When randomly placed interstitial C atoms in RuAl (Pm-3m) (2.8 per 100 lattice sites, atoms at rest, averaged over directions) is calculated with r2SCAN + Kubo-Greenwood on PBEsol geometries (remark: not checked against measurements), the residual resistivity is 10.3 μΩ cm and the residual resistivity per defect concentration is 3.6 μΩ cm per % of sites.

When randomly placed B atoms on Si sites in TiSi2 (Fddd) (11.9 per 100 lattice sites, or 18% of the Si sites, atoms at rest, averaged over directions) is calculated with r2SCAN + Kubo-Greenwood on PBEsol geometries (remark: not checked against measurements), the residual resistivity is 80.7 μΩ cm and the residual resistivity per defect concentration is 6.8 μΩ cm per % of sites.

We ran r2SCAN + Kubo-Greenwood on PBEsol geometries on randomly distributed substitutional P on Co sites in Co (P6<sub>3</sub>/mmc) (12.0 for every 100 sites of the host lattice, starting from ferromagnetic order, stationary atoms, mean over transport directions, conductivities of both spins summed) (remark: not checked against measurements; spin mixing could raise it; this functional tends to overestimate metals' moments) and found that its residual resistivity is 93.9 μΩ cm and its residual resistivity per defect concentration is 7.8 μΩ cm per % of sites.

When randomly distributed substitutional Si on Co sites in CoSi<sub>2</sub> (Fm-3m) (Co-site fraction 17%, overall site fraction 5.8/100, no phonons, direction-averaged) is calculated with LDA + Kubo-Greenwood on PBEsol geometries (remark: not checked against measurements), the residual resistivity is 64.7 μΩ cm and the residual resistivity per defect concentration is 11 μΩ cm per % of sites.

We ran PBEsol + Kubo-Greenwood on randomly placed H atoms on N sites in Mo2N (I41/amd) (12.0 per 100 lattice sites, or 36% of the N sites, atoms at rest, averaged over directions) (remark: not checked against measurements; the perfect host distorts too; even the perfect host changes shape in PBEsol, so it may not keep this structure) and found that its residual resistivity is 70.7 μΩ cm and its residual resistivity per defect concentration is 5.9 μΩ cm per % of sites.

We ran PBEsol + Kubo-Greenwood on site-exchange disorder in RhSi (Pnma) (LRO parameter 0.90, ordered = 1, random = 0, no phonons, orientation-averaged) (remark: not checked against measurements; the host has few or slow carriers, so it may be off severalfold; a cell changed shape, which a film might not allow) and found that its residual resistivity is 240 μΩ cm.

We ran LDA + Kubo-Greenwood on PBEsol geometries on randomly placed C atoms on Si sites in NiSi2 (Fm-3m) (2.9 per 100 lattice sites, or 4% of the Si sites, atoms at rest, averaged over directions) (remark: not checked against measurements; over 15% unsure, as the sampled cells differ) and found that its residual resistivity is 20.6 μΩ cm and its residual resistivity per defect concentration is 7.1 μΩ cm per % of sites.

We ran PBEsol + Kubo-Greenwood on randomly placed interstitial B atoms in Ru (P63/mmc) (3.1 per 100 lattice sites, atoms at rest, averaged over directions) (remark: not checked against measurements) and found that its residual resistivity is 8.0 μΩ cm and its residual resistivity per defect concentration is 2.6 μΩ cm per % of sites.

When site-exchange disorder in WSi<sub>2</sub> (I4/mmm) (LRO parameter 0.90, ordered = 1, random = 0, no phonons, orientation-averaged) is calculated with r2SCAN + Kubo-Greenwood on PBEsol geometries (remark: not checked against measurements; the true value may be far higher, owing to localization; the host has few or slow carriers, so it may be off severalfold; spin-orbit coupling, which is left out, would probably raise it), the residual resistivity is 402 μΩ cm.

When randomly distributed substitutional Si on Ir sites in Ir (Fm-3m) (defect-to-lattice-site ratio 2.9:100, frozen ions, orientationally averaged) is calculated with LDA + Kubo-Greenwood on PBEsol geometries (remark: not checked against measurements), the residual resistivity is 12.2 μΩ cm and the residual resistivity per defect concentration is 4.2 μΩ cm per % of sites.

When randomly distributed substitutional Pt on Ni sites in NiSi (Pnma) (Ni-site fraction 24%, overall site fraction 12.0/100, no phonons, direction-averaged) is calculated with LDA + Kubo-Greenwood on PBEsol geometries (remark: not checked against measurements), the residual resistivity is 22.2 μΩ cm and the residual resistivity per defect concentration is 1.9 μΩ cm per % of sites.

We ran PBEsol + Kubo-Greenwood on randomly placed interstitial N atoms in RhAl (Pm-3m) (2.8 per 100 lattice sites, atoms at rest, averaged over directions) (remark: not checked against measurements) and found that its residual resistivity is 82.0 μΩ cm and its residual resistivity per defect concentration is 29 μΩ cm per % of sites.

When randomly distributed O interstitials in AlCo (Pm-3m) (defect-to-lattice-site ratio 2.8:100, frozen ions, orientationally averaged) is calculated with LDA + Kubo-Greenwood on PBEsol geometries (remark: not checked against measurements; the interstitials may not be on their most stable site; another site could change it twofold or more), the residual resistivity is 95.1 μΩ cm and the residual resistivity per defect concentration is 34 μΩ cm per % of sites.

When randomly distributed O interstitials in Ta (Im-3m) (defect-to-lattice-site ratio 12.0:100, frozen ions, orientationally averaged) is calculated with PBEsol + Kubo-Greenwood (remark: not checked against measurements), the residual resistivity is 64.4 μΩ cm and the residual resistivity per defect concentration is 5.4 μΩ cm per % of sites.

We ran PBEsol + Kubo-Greenwood on antisite disorder in Pt2Si (I4/mmm) (long-range order parameter 0.75, where 1 is ordered and 0 random, atoms at rest, averaged over directions) (remark: not checked against measurements; spin-orbit coupling, which is left out, would probably raise it; even the perfect host changes shape in PBEsol, so it may not keep this structure; the lattice partly rebuilt itself on relaxing; a cell changed shape, which a film might not allow) and found that its residual resistivity is 112 μΩ cm.

When randomly placed W vacancies in W5Si3 (I4/mcm) (6.2 per 100 lattice sites, or 10% of the W sites, atoms at rest, averaged over directions) is calculated with PBEsol + Kubo-Greenwood (remark: not checked against measurements; spin-orbit coupling, which is left out, would probably raise it), the residual resistivity is 168 μΩ cm and the residual resistivity per defect concentration is 27 μΩ cm per % of sites.